compound & system & theory & remark & NQCC C_Q for Ga-71 [MHz] \\
\hline
amorphous In-Ga oxide (In:Ga = 1:1) & Ga atom (bonded to 5 O; 3.36 Å from the defect) at interstitial H (charge -1; as H on metal; nearest metals Ga at 1.8 Å, In at 2.1 Å, In at 2.3 Å, In at 3.0 Å and Ga at 3.3 Å) & HSE06 on r2SCAN geometries & such values missed their lab check; a learned potential made the glass; usually not the lowest form at this charge & -15.3 \\